Calculated properties

* SnO2 in its bulk form (space group P42/mnm), etch reaction SnO2(s) + 4 CH3SH(g) → Sn(SCH3)4(g) + 2 H2O(g): rev-vdW-DF2//r2SCAN+rVV10 (remark: only r2SCAN+rVV10 has a lab check's verdict) overall reaction energy per atom removed -0.13 eV
* amorphous In-Ga-Zn-O (In:Ga:Zn = 1:2:1), hydroxyl's O at interstitial H (charge +1): r2SCAN with a full core hole (remark: such values missed their lab check; a learned potential made the glass; some sites include a lasting rearrangement of the glass) onset of the O K-edge absorption (where the cross-section reaches 0.25 Mb, with 1 eV broadening, calibrated to ZnO's measured peak, mean over the 3 sites where it's bonded to 2 In and 1 Zn) 533.53 eV, onset of the O K-edge absorption (where the cross-section reaches 0.25 Mb, with 1 eV broadening, calibrated to ZnO's measured peak, mean over the 5 sites where it's bonded to 1 In and 1 Ga) 533.70 eV, onset of the O K-edge absorption (where the cross-section reaches 0.25 Mb, with 1 eV broadening, calibrated to ZnO's measured peak, mean over the 3 sites where it's bonded to 1 In, 1 Ga and 1 Zn) 533.91 eV, centroid of the O K-edge absorption (over 528 to 548 eV, with 1 eV broadening, calibrated to ZnO's measured peak, mean over 32 sites) 539.46 eV, centroid of the O K-edge absorption (over 528 to 548 eV, with 1 eV broadening, calibrated to ZnO's measured peak, lowest of 32 sites) 539.03 eV, centroid of the O K-edge absorption (over 528 to 548 eV, with 1 eV broadening, calibrated to ZnO's measured peak, highest of 32 sites) 540.01 eV
* aqueous cleavage of the Si-Sb bond of SiH2(OH)-SbH2 (a cluster model of antimony-doped silicon) by HF with H3O⁺, associative route in 1 M pre-associated etchant with 3 extra explicit solvent waters: PBE0-D3(BJ)/SMD//B3LYP-D4 (remark: this method missed its lab check) Gibbs energy barrier at 25 °C (largest rise from the reactants or any minimum reached first) 79.4 kJ/mol, log10 of the Eyring rate per bond in s⁻¹ (25 °C, 1 mol/L of preassociated etchant) -1.1
* amorphous In-Zn oxide (In:Zn = 1:1), O atom (bonded to 3 In; 2.57 Å from the defect) at interstitial H (charge -1; as a hydroxyl; nearest metals In at 2.6 Å, In at 2.7 Å, In at 3.2 Å, In at 3.2 Å and In at 3.4 Å): LAK on r2SCAN geometries (remark: such values missed their lab check; a learned potential made the glass; it may ionize in a larger cell; metals trap two of the electrons, and in HSE06 such forms are almost never as stable as charge +1) quadrupole coupling C_Q of ¹⁷O 4.48 MHz
* reaction of HCl with the hafnium silicate model compound Hf(OSiH3)2(OH)-OSiH3 to break the Hf–O bond under aqueous conditions, route starting with metal binding of the new group, in 1 M pre-associated etchant with 3 extra explicit solvent waters: ωB97M-V/C-PCM//B3LYP-D4 (remark: this method missed its lab check; the change with temperature is unreliable; the metal has fewer neighbors than in many solids, so may react far more easily than its film; the metal may hold too few waters; ωB97M-V's barriers on metals are below measured ones; forms with a further bridge, which can be much lower, were left out) log10 of the Eyring rate per bond in s⁻¹ (80 °C, 1 mol/L of preassociated etchant) 3.7
* NiAl(110)-supported Sn_2 cluster (bare support), most stable configuration found, no reaction with the surface: RPBE (remark: the same calculation in r2SCAN+rVV10 missed its lab check) binding energy per atom against isolated adatoms (positive if bound) 0.11 eV, energy to detach one atom as an isolated adatom 0.21 eV, binding energy per atom against free atoms (positive if bound) 3.23 eV
* clean AlN(10-10) slab, C atom (in C2H5; bonded to 3 H and C) of reacted GaEt3 (split into C4H10Ga (on Al and N) and C2H5 (on Al)), coverage 1.08 × 10¹⁴ cm⁻²: PBEsol ΔSCF on r2SCAN+rVV10 geometries (remark: its lab check passed, but had no case like this; other products may be lower) core-level C 1s binding energy (from the vacuum level of the adsorbate-free surface, calibrated to one measured line) 289.33 eV
* protonolysis reaction In(CH3)Cl2(g) + HCl(g) → InCl3(g) + CH4(g): ωB97M-V//ωB97X-D3(BJ) Eckart tunneling factor at the highest transition state (100 °C) 3, Eckart tunneling factor at the highest transition state (200 °C) 1.9, Eckart tunneling factor at the highest transition state (300 °C) 1.5, Eckart tunneling factor at the highest transition state (400 °C) 1.4
* monoclinic HfO2, Hf-site Si neighboring Hf-site Sn (SiHf–SnHf), lowest-energy structure taken separately for each charge: HSE06 (remark: not checked against measurements) transition level above valence band (+1/0) 0.79 eV, pressure coefficient of the transition level's height above the valence band (+1/0) -11 meV/GPa, pressure coefficient of the transition level's depth below the conduction band (+1/0) 11 meV/GPa
* the reaction HCHO* → HCO* + H* on Ru(0001) precovered with 2.5 acac per nm², 1.59 nm² cell, acac: acetylacetonate: RPBE//rev-vdW-DF2 (remark: not checked against measurements; an adsorbed state may be short-lived) reaction energy (each species adsorbed separately) -0.67 eV
* α-cristobalite SiO2(101) slab bearing 4.9 single silanols (≡Si-OH) per square nanometer of surface, band of the Si-O stretch of OH bonded to Hf and Si (one mode per cell) at the reacting site after the step O-H* + HfCl4 → O-HfCl3* + HCl, computational cell 1.6 nm² in area: PBEsol (remark: such values missed their lab check in r2SCAN+rVV10; the product may have lower forms; less sure, as it couples to atoms that were held) harmonic wavenumber 807 cm-1
* Ni2Si (space group Pnma, #62), Al impurity, element-rich limits at μ_i = μ_i(pure element) or where a vacancy formation energy reaches zero, other compounds neglected: r2SCAN (remark: not checked against measurements) equilibrium activation energy of diffusion as an interstitial, from its most stable site (Ni-rich) 5.89 eV, equilibrium activation energy of diffusion as an interstitial, from its most stable site (Si-rich) 4.31 eV
* GaP (space group F-43m), Si on Ga's site at the perfect screw dislocation, Burgers vector 1/2⟨110⟩, line along ⟨110⟩, core structure: glide set, reconstructed with a double period, one defect per 15.4 Å of line: dielectric-dependent r2SCAN hybrid on r2SCAN geometries (remark: the same calculation in r2SCAN missed its lab check in Si) binding energy to the dislocation (positive if they attract, charge +1) 0.20 eV
* sphalerite-type Al0.67Sc0.33N with Ca and Si occupying 2.08% and 2.08% of the cation sublattice, respectively, fully relaxed, single Al30Sc16SiCaN48 SQS: LDA (remark: not checked against measurements) lattice constant a 4.507 Å
* amorphous Al2SiO5 with one added Rh atom, charge state q = 0, lowest-energy site per supercell, averaged over supercells: r2SCAN (remark: this method missed its lab check; a learned potential made the glass) distance from Rh to its nearest atom 2.10 Å
* diffusion of the pair of substitutional S and a vacancy on Si sites along the (114)[1-10] symmetric tilt grain boundary in C11b WSi2: RPBE (remark: not checked against measurements) migration barrier in the easiest direction minus the bulk's, plus the segregation energy -1.73 eV